| compound | symmetry | system | method | remark | equilibrium activation energy for diffusion by the vacancy mechanism, relative to its most stable site [eV] |
|---|---|---|---|---|---|
| Ti | P63/mmc | dissolved Al | RPBE on r2SCAN geometries | the same calculation in r2SCAN missed its lab check on differences between solutes | 2.93 |
| Mo | Im-3m | dissolved Ru | PBEsol on r2SCAN geometries | the same calculation in r2SCAN missed its lab check on differences between solutes | 3.73 |
| Zr | P63/mmc | dissolved Mo | RPBE on r2SCAN geometries | the same calculation in r2SCAN missed its lab check on differences between solutes; this route is in doubt | 2.49 |
| Rh (rhodium) | Fm-3m | Ti impurity | PBEsol on r2SCAN geometries | the same calculation in r2SCAN missed its lab check on differences between solutes | 4.21 |